Simulation summary

* TlGaAl3O8 (Cm, #8): MACE-MPA-0 (machine-learned potential) B0 119 GPa
* TaCrNb2C4 (C2/m): MACE-MPA-0 (machine-learned potential) B0 303 GPa
* Mg2HgC3N6 (C2/m, #12): PET-OMAD-S (machine-learned potential) B0 94 GPa
* HfPdHg2 (P4/mmm, #123): PET-OMat-S (machine-learned potential) B0 104 GPa
* NbSiC2 (P3m1): PET-OMat-S (machine-learned potential) B0 187 GPa
* WCu7 (Fm-3m, #225): HSE06 hybrid DFT B0 148 GPa
* fluorite-type MgF2: rVV10 B0 113 GPa [observed: MgF2 (P42/mnm): bulk modulus = 99.1 GPa]
* Sc6O6SeS2 (P-31m, #162): DFT (PBEsol) B0 144 GPa
* CsRb3Gd4O8 (R-3m, #166): r2SCAN meta-GGA B0 83 GPa
* Zn2SnGeP4 (C2, #5), C2 ordered phase: SevenNet-l3i5+D3(BJ) (machine-learned potential) B0 71 GPa
* LaSr3Pd (I4mm, #107): DFT (PBEsol) B0 18 GPa
* SrPtH4 (Immm): DFT-LDA B0 50 GPa
* Y3FeIn (Pm-3m, #221): r2SCAN meta-GGA B0 54 GPa
* W3Ge4 (I4/mmm): PET-OMAD-S (machine-learned potential) B0 200 GPa
* Nb2RuTi3 (P6_3/mmc, #194): r2SCAN meta-GGA B0 169 GPa
* BAl3P3As (P3m1, #156): HSE06 hybrid DFT B0 94 GPa
* NbB4 (Immm, #71): HSE06 hybrid DFT B0 259 GPa
* CsGeO6Br (P312): AM05 B0 55 GPa
* Fe3As (Pm-3n): DFT (PBEsol) B0 192 GPa
* VWIn (P3m1, #156): MACE-MPA-0 (machine-learned potential) B0 183 GPa
* Pd2Cu13 (P-1): MEAM (force field) B0 150 GPa
* ZrFeRhIn (F-43m, #216): MACE-MPA-0 (machine-learned potential) B0 136 GPa
* Sr2AsI (R-3m, #166): DFT (PBEsol) B0 29 GPa
* Ir7Hg (Fm-3m, #225): r2SCAN meta-GGA B0 325 GPa